crystal, space group, method, energy of formation [eV/atom]
Mn2FrP6O18, "C2/m, monoclinic", r2SCAN+U, -2.41
ordered Rb0.5Na0.5BF4, "R-3m, rhombohedral", r2SCAN, -3.22